Computed values

RbZn2AsH2 in Cmcm was studied in DFT-r2SCAN, where its average volume per atom equals 21 Å^3/atom.
InGa5 in P4/mmm was studied in DFT-r2SCAN, where its average volume per atom equals 19 Å^3/atom.